Calculated properties

HfZrO4 (Pc), F on O's site next to Ti on Hf's site, an ordered alloy, in its lowest form at each charge
functional: DD-r2SCAN
remark: the supercell may bias an open shell's anisotropy; not checked against measurements
sensitivity of the defect formation energy to biaxial tensile strain in the (001) plane, charge state -1, electron chemical potential at the VBM: -22 meV/%
strain derivative of the defect formation energy under uniaxial tension along [100], charge state -1, Fermi level at the VBM: 19 meV/%

β-Ga2O3, Fe–Si complex (Fe(Ga)–Si(Ga)), lowest-energy configuration for each charge state
functional: DFT (r2SCAN)
remark: the supercell may bias an open shell's anisotropy; not checked against measurements
sensitivity of the defect formation energy to biaxial tensile strain in the (001) plane, charge state +1, electron chemical potential at the VBM: 31 meV/%
strain derivative of the defect formation energy under uniaxial tension along [100], charge state +1, Fermi level at the VBM: -2 meV/%

monoclinic HfO2, Nb–Si complex (Nb(Hf)–Si(Hf)), lowest-energy configuration for each charge state
functional: DFT (r2SCAN)
remark: the supercell may bias an open shell's anisotropy; not checked against measurements
slope of the defect formation energy versus biaxial strain in the (001) plane (tensile positive) for charge state 0: 109 meV/%
strain coefficient of the formation energy for uniaxial stress along [100], tension positive, charge state q = 0: -44 meV/%

hexagonal La2O3, Hf–Sr complex (Hf(La)–Sr(La)), lowest-energy configuration for each charge state
functional: DFT (r2SCAN)
remark: the supercell may bias an open shell's anisotropy; unreliable, as a carrier is only weakly bound; not checked against measurements
sensitivity of the defect formation energy to biaxial tensile strain in the (001) plane, charge state -1, electron chemical potential at the VBM: 51 meV/%
minimum ∂E_form/∂ε over orientations, uniaxial tension along [100] with lateral relaxation, charge state -1, Fermi level at Ev: 5 meV/%
formation energy change per unit tensile strain under [100] uniaxial stress, highest value over orientations, q = -1, EF at the valence band maximum: 14 meV/%

α-Al2O3, Y–Zn complex (Y(Al)–Zn(Al)), lowest-energy configuration for each charge state
functional: HSEsol
remark: the supercell may bias an open shell's anisotropy; not checked against measurements
sensitivity of the defect formation energy to biaxial tensile strain in the (001) plane, charge state +1, electron chemical potential at the VBM: -498 meV/%
minimum ∂E_form/∂ε over orientations, uniaxial tension along [100] with lateral relaxation, charge state +1, Fermi level at Ev: -209 meV/%
formation energy change per unit tensile strain under [100] uniaxial stress, highest value over orientations, q = +1, EF at the valence band maximum: -143 meV/%

bixbyite In2O3 (Ia-3), Al on In's site next to Mo on In's site, in its lowest form at each charge
functional: DD-r2SCAN
remark: the supercell may bias an open shell's anisotropy; not checked against measurements
lower bound over defect orientations of the formation energy change per unit tensile biaxial strain in the (001) plane, charge +1, Fermi level at VBM: 163 meV/%
max. slope of formation energy vs. (001) biaxial tensile strain across orientational variants of the defect, q = +1, EF = VBM: 186 meV/%
minimum ∂E_form/∂ε over orientations, uniaxial tension along [110] with lateral relaxation, charge state +1, Fermi level at Ev: 43 meV/%
formation energy change per unit tensile strain under [110] uniaxial stress, highest value over orientations, q = +1, EF at the valence band maximum: 83 meV/%

cubic Sc2O3 (Ia-3), F–Zr complex (F(O)–Zr(Sc)), lowest-energy configuration for each charge state
functional: DFT (r2SCAN)
remark: the supercell may bias an open shell's anisotropy; not checked against measurements
lower bound over defect orientations of the formation energy change per unit tensile biaxial strain in the (001) plane, charge +1, Fermi level at VBM: -70 meV/%
max. slope of formation energy vs. (001) biaxial tensile strain across orientational variants of the defect, q = +1, EF = VBM: -63 meV/%
minimum ∂E_form/∂ε over orientations, uniaxial tension along [110] with lateral relaxation, charge state +1, Fermi level at Ev: -36 meV/%
formation energy change per unit tensile strain under [110] uniaxial stress, highest value over orientations, q = +1, EF at the valence band maximum: -13 meV/%

MgO (Fm-3m), F on O's site next to Ti on Mg's site, in its lowest form at each charge
functional: DFT (r2SCAN)
remark: the supercell may bias an open shell's anisotropy; not checked against measurements
min. slope of formation energy vs. (001) biaxial tensile strain across orientational variants of the defect, charge 0: -162 meV/%
largest (most positive or least negative) strain derivative of the formation energy among defect orientations, (001) biaxial tension, q = 0: -101 meV/%
dE_f/dε for uniaxial stress ∥ [110] (ε > 0 in tension, q = 0, min. over orientations): -91 meV/%
strain derivative of the defect formation energy for uniaxial stress along [110] (tensile strain positive), charge state 0, maximum over defect orientations: -20 meV/%